Simulation summary

## Sr4Ag2Zn in R-3m, #166
DFT (r2SCAN) results
nearest-neighbour bond length d(Sr–Ag): 3.33 Å
nearest-neighbour bond length d(Sr–Zn): 3.34 Å